bare (0001)-oriented ruthenium surface, Mo atom (in F5Mo; bonded to 5 F, and to Ru of the surface) of the adsorbed product of the step MoF6 → MoF5* + F*, adsorption density 0.99 nm⁻² / r²SCAN+rVV10 (remark: the product may have lower forms) / shortest bond length Mo-F 1.84 Å / longest bond length Mo-F 2.11 Å / bond length Mo-Ru (to the surface) 2.22 Å / height above the adsorbate-free surface's top heavy atom 2.2 Å